DFT results

[DFT (r2SCAN)] Ge₅Si₂C in Pm: lattice parameter along the a axis = 6.541 angstrom, b-axis lattice constant = 3.785 angstrom, c lattice constant = 6.577 angstrom, conventional-cell β = 109.7 degrees